How well do first-principles methods describe Tl2CdGeSe4 (I-42m)?

### Lattice constant c
| source | value | notes |
|---|---|---|
| measured | 6.723 Å | tetragonal |
| DFT-HSE06 | 6.805 Å | calculated |
| DFT-r2SCAN | 6.788 Å | calculated |